Calculated properties

When AlAsSiS (P3m1) is calculated with LDA, the optical absorption threshold at 10 per micron is 2.439 eV, the reflectance R at λ = 589 nm is 32.22 %, the refractive index n (λ = 589 nm) is 3.610, the k at 589 nm is 0.227, the refractive index n (λ = 193 nm) is 1.606 and the k at 193 nm is 3.057.